Computed values

bare MgO(100), ordered monolayer of the amine C6H7N (R-NH2 → RNH2*, R = phenyl), 4.55 molecules per nm², 2 per cell by rev-vdW-DF2 (remark: not checked against measurements; not every molecule is bonded to the surface) → grafting energy per molecule from the vapour onto the ungrafted surface (favourable when negative) -0.87 eV, reaction energy per unit area relative to the uncoated surface and gas-phase molecules (negative = favorable) -4.0 eV/nm²
pristine RuAl(110), ordered monolayer of the thiol C11H24S (R-SH → RS* + ½ H2, R = undecyl), coverage 3.99 molecules nm⁻², 1 per surface cell by BEEF-vdW on rev-vdW-DF2 geometries (remark: not checked against measurements; r2SCAN+rVV10's magnetism here may be an artefact) → grafting energy per molecule from the vapour onto the ungrafted surface (favourable when negative) -2.47 eV, work function of the bare surface 4.91 eV
Mo(110) (clean surface), ordered monolayer of the alcohol C8H18O (R-OH → RO* + ½ H2, R = octyl), coverage 4.77 molecules nm⁻², 1 per surface cell by optB88-vdW on rev-vdW-DF2 geometries (remark: not checked against measurements) → grafting energy per molecule from the vapour onto the ungrafted surface (favourable when negative) -2.54 eV
β-Si$_{3}$N$_{4}$(0001) terminated with 6.0 OH nm⁻² and 6.0 NH nm⁻², ordered monolayer of the silanetriol C12H25F3O3Si (O-H* + R-Si(OH)3 → O-Si(OH)2R* + H2O, R = 12,12,12-trifluorododecyl), coverage 4 molecules nm⁻², 2 per surface cell by rev-vdW-DF2 (remark: not checked against measurements; the silanes aren't cross-linked; the uncoated surface has a lower, rebuilt form) → grafting energy per molecule from the vapour onto the ungrafted surface (favourable when negative) -1.10 eV, reaction energy per unit area relative to the uncoated surface and gas-phase molecules (negative = favorable) -4.4 eV/nm²
pristine AlN(10-10), ordered monolayer of the amine C8H19N (R-NH2 → RNH2*, R = octyl), coverage 4.32 molecules nm⁻², 2 per surface cell by rev-vdW-DF2 (remark: not checked against measurements; protons moved, so the layer isn't quite the equation's product) → grafting energy per molecule from the vapour onto the ungrafted surface (favourable when negative) -3.01 eV, reaction energy per unit area relative to the uncoated surface and gas-phase molecules (negative = favorable) -13.0 eV/nm²
Ir(111) (clean surface), ordered monolayer of the thiol C10H5F17S (R-SH → RS* + ½ H2, R = 1H,1H,2H,2H-perfluorodecyl), coverage 2.24 molecules nm⁻², 1 per surface cell by BEEF-vdW on rev-vdW-DF2 geometries (remark: not checked against measurements; a thicker slab probably binds a little more strongly) → grafting energy per molecule from the vapour onto the ungrafted surface (favourable when negative) -2.11 eV
bare wurtzite ZnO(10-10), ordered monolayer of the carboxylic acid C12H24O3 (R-COOH → RCOO* + H*, R = 11-hydroxyundecyl, H* on a surface anion), coverage 2.98 molecules nm⁻², 1 per surface cell by optB88-vdW on rev-vdW-DF2 geometries (remark: not checked against measurements) → grafting energy per molecule from the vapour onto the ungrafted surface (favourable when negative) -3.71 eV
bare NiAl(110), ordered monolayer of the carboxylic acid C9H18O2 (R-COOH → RCOO* + ½ H2, R = octyl), 3.46 molecules per nm², 2 per cell by rev-vdW-DF2 (remark: not checked against measurements) → grafting energy per molecule from the vapour onto the ungrafted surface (favourable when negative) -2.08 eV, reaction energy per unit area relative to the uncoated surface and gas-phase molecules (negative = favorable) -7.2 eV/nm², work function of the bare surface 4.89 eV
Au(111) (clean surface), ordered monolayer of the carboxylic acid C7H5F9O2 (R-COOH → RCOO* + ½ H2, R = 1H,1H,2H,2H-perfluorohexyl), coverage 2.29 molecules nm⁻², 1 per surface cell by rev-vdW-DF2 (remark: not checked against measurements; without the herringbone reconstruction) → grafting energy per molecule from the vapour onto the ungrafted surface (favourable when negative) -0.15 eV, reaction energy per unit area relative to the uncoated surface and gas-phase molecules (negative = favorable) -0.3 eV/nm², work function of the bare surface 5.48 eV
pristine RuO$_{2}$(110), ordered monolayer of the amine C8H19N (R-NH2 → RNH2*, R = octyl), coverage 5.1 molecules nm⁻², 2 per surface cell by BEEF-vdW on rev-vdW-DF2 geometries (remark: not checked against measurements; r2SCAN+rVV10's magnetism here may be an artefact; without spin, though the layer may be magnetic) → grafting energy per molecule from the vapour onto the ungrafted surface (favourable when negative) -1.35 eV
Cu(110) (clean surface), ordered monolayer of the amine C6H7N (R-NH2 → RNH2*, R = phenyl), coverage 3.72 molecules nm⁻², 1 per surface cell by r²SCAN+rVV10 on rev-vdW-DF2 geometries (remark: not checked against measurements; a thicker slab binds a little more weakly) → grafting energy per molecule from the vapour onto the ungrafted surface (favourable when negative) -1.23 eV
Ni(111) (clean surface), ordered monolayer of the carboxylic acid C12H25NO2 (R-COOH → RCOO* + ½ H2, R = 11-aminoundecyl), coverage 3.85 molecules nm⁻², 1 per surface cell by rev-vdW-DF2 (remark: not checked against measurements) → grafting energy per molecule from the vapour onto the ungrafted surface (favourable when negative) -1.83 eV, reaction energy per unit area relative to the uncoated surface and gas-phase molecules (negative = favorable) -7.0 eV/nm², work function of the bare surface 5.37 eV
Al(111) (clean surface), ordered monolayer of the phosphonic acid C6H6F9O3P (R-PO(OH)2 → RPO3H* + ½ H2, R = 1H,1H,2H,2H-perfluorohexyl), coverage 2.9 molecules nm⁻², 1 per surface cell by rev-vdW-DF2 (remark: not checked against measurements; a thicker slab binds a little more weakly) → grafting energy per molecule from the vapour onto the ungrafted surface (favourable when negative) -2.81 eV, reaction energy per unit area relative to the uncoated surface and gas-phase molecules (negative = favorable) -8.1 eV/nm²
bare rutile GeO$_{2}$(110), ordered monolayer of the amine C18H39N (R-NH2 → RNH2*, R = octadecyl), coverage 2.8 molecules nm⁻², 1 per surface cell by rev-vdW-DF2 (remark: not checked against measurements; sensitive to the slab's thickness) → grafting energy per molecule from the vapour onto the ungrafted surface (favourable when negative) -3.22 eV, reaction energy per unit area relative to the uncoated surface and gas-phase molecules (negative = favorable) -9.0 eV/nm²
Pt(111) (clean surface), ordered monolayer of C6H6O (R-OH → RO* + ½ H2, R = phenyl), coverage 5 molecules nm⁻², 2 per surface cell by rev-vdW-DF2 (remark: not checked against measurements) → grafting energy per molecule from the vapour onto the ungrafted surface (favourable when negative) -0.04 eV, reaction energy per unit area relative to the uncoated surface and gas-phase molecules (negative = favorable) -0.2 eV/nm², work function of the bare surface 5.98 eV
bare m-WO$_{3}$(001) surface, ordered monolayer of the thiol C7H8S (R-SH → RS* + H*, R = benzyl, H* on a surface anion), coverage 3.69 molecules nm⁻², 2 per surface cell by BEEF-vdW on rev-vdW-DF2 geometries (remark: not checked against measurements; protons moved, so the layer isn't quite the equation's product) → grafting energy per molecule from the vapour onto the ungrafted surface (favourable when negative) -0.93 eV